DFT results

| Compound | Case | Theory | Work function [eV] |
|---|---|---|---|
| NbC | (001) film, about 11 Å thick | PBE | 3.7 |